{"formula": "tetragonal Ti2CN", "sg": "I41/amd, #141", "case": "one O atom captured by the N monovacancy", "xc": "r2SCAN meta-GGA", "remark": "not checked against measurements; the lowest interstitial has a host atom off its site, which may take a high barrier to reach; in the undisturbed crystal it would dissolve less, bind to vacancies much more strongly and perhaps move faster", "common logarithm of the vacancy content per matrix atom that puts half of the O in O–vacancy complexes at 100 °C": -76.4, "common logarithm of the vacancy content per matrix atom that puts half of the O in O–vacancy complexes at 400 °C": -42.2, "common logarithm of the vacancy content per matrix atom that puts half of the O in O–vacancy complexes at 800 °C": -26.4}